DFT results

DFT-r2SCAN gives Cd2Re2O7 [Fd-3m] an absorption of a small sphere in water (400 to 700 nm) of 11 μm²/μm³ and an absorption of a small sphere in water (700 to 1350 nm) of 15 μm²/μm³.
r2SCAN+rVV10 gives BaAsSe$_{3}$ [Pna2$_{1}$] a states at the Fermi level per eV per atom of its element (Ba 5d) of 0.039, a states at the Fermi level per eV per atom of its element (As 4s) of 0.086, a states at the Fermi level per eV per atom of its element (As 4p) of 0.13 and a states at the Fermi level per eV per atom of its element (Se 4p) of 0.28.
DFT-r2SCAN gives RhPd$_{2}$Al$_{3}$ [P4/mmm] a shear modulus of 74.1 GPa, a Young's modulus of 196 GPa, a Poisson ratio of 0.32, a density of 7.91 g/cm³, a hydrostatic bulk modulus of 184 GPa and a universal anisotropy index of 0.80.
DFT-r2SCAN gives CaZnO$_{2}$ [Pna2$_{1}$] a field gradient Vzz (Ca) of 2.17 ×10²¹ V/m², a field gradient's asymmetry (Ca) of 0.17, a quadrupole coupling size (Ca) of 2.14 MHz, a highest NQR line (Ca) of 0.458 MHz, a field gradient Vzz (Zn) of -2.12 ×10²¹ V/m² and a field gradient's asymmetry (Zn) of 0.64.
DFT-r2SCAN predicts that Hf$_{5}$Co$_{6}$Zn [Immm] has a field gradient Vzz (Zn) of -0.74 ×10²¹ V/m², a field gradient's asymmetry (Zn) of 0.39, a quadrupole coupling size (Zn) of 2.18 MHz and a highest NQR line (Zn) of 0.637 MHz.
r2SCAN+rVV10 gives Ba$_{2}$MnScS$_{5}$ [Cmc2$_{1}$] a mean Bader basin volume (Ba) of 25.4 Å³, a mean Bader basin volume (Mn) of 11.8 Å³, a mean Bader basin volume (Sc) of 10.6 Å³ and a mean Bader basin volume (S) of 29.7 Å³.
DFT-r2SCAN gives Ag$_{2}$PuS$_{3}$ [Immm] a site moments (Ag) of -0.05 μB and a site moments (Pu) of 4.25 μB.
DFT-r2SCAN gives Ag$_{2}$In$_{2}$SiS$_{6}$ [Cc] a mean electron mass of 0.26 m_e.
DFT-HSE06 gives BaLaCrTiO6 [F-43m] a sizes of the largest moments within atomic spheres (Cr) of 2.40 μB.
r2SCAN+rVV10 predicts that Ag2NiVSe4 [P-42m] has a volume of 25 Å³/atom.
DFT-r2SCAN gives the 193Ir Mössbauer parameters of Ni$_{2}$Ir [I4/mmm] an isomer shift against Ir metal (Ir) of 0.69 mm/s.
r2SCAN+rVV10 predicts that C4H6N4O7 [P-1] has a nearest neighbours (H–N) of 1.01 Å, a nearest neighbours (C–H) of 1.09 Å, a nearest neighbours (O–N) of 1.21 Å, a nearest neighbours (C–O) of 1.24 Å and a nearest neighbours (C–C) of 1.49 Å.
r2SCAN+rVV10 gives C₂H₈AgN₂O₄Re [No. 2] a hole density of states mass of 3.2 m_e, an effective density of valence states at 300 K of 1.4e+20 per cm³ and a distance to the next valence band of 0.65 eV.
r2SCAN+rVV10 shifted to the HSE06 gap predicts that RuBr3Cl [Cmcm] has a refractive index at 589 nm (along a) of 2.96, a refractive index at 589 nm (along b) of 3.83 and a refractive index at 589 nm (along c) of 3.65.
DFT-r2SCAN gives SrZr(BO$_{3}$)$_{2}$ [R$\bar{3}$] a distance to the next valence band of 0.24 eV.
DFT-r2SCAN predicts that Ta$_{4}$MnSi [P4/mcc] has a field gradient Vzz (Ta) of 10.9 ×10²¹ V/m², a field gradient's asymmetry (Ta) of 0.42, a quadrupole coupling size (Ta) of 835 MHz, a highest NQR line (Ta) of 176 MHz, a field gradient Vzz (Mn) of -2.79 ×10²¹ V/m² and a field gradient's asymmetry (Mn) of 0.00.